DFT results

With PBEsol, we obtain for ordered Sn₀.₅Ge₀.₅O₂ (No. 65) a bulk modulus B of 217 GPa.